At the r²SCAN+rVV10 level, ZrCrSb in Pnma, No. 62 (under uniaxial strain of +1.6% in the [010] direction, other dimensions fixed) shows a largest on-site spin moment of 3.444 Bohr magnetons, a strain energy of 2.793 meV per atom and a uniaxial normal stress (compression negative) of 2.804 GPa. At the r2SCAN meta-GGA level, Li<sub>2</sub>ZnTi<sub>3</sub>O<sub>8</sub> in P2<sub>1</sub>3, No. 198 (ε<sub>biax</sub> = -0.8% in the (001) plane) shows an atomic volume of 10.3 A^3/atom. At the LAK level, TiBi in P6<sub>3</sub>/mmc, No. 194 (starting from the P63/mmc structure) shows an average DOS within approximately ±0.2 eV of the Fermi level of 0.886 states/eV per atom. At the TASK level, MgCd<sub>3</sub>Zn<sub>2</sub>Te<sub>6</sub> in P3m1, No. 156 shows a calculated smallest direct gap of 2.183 eV.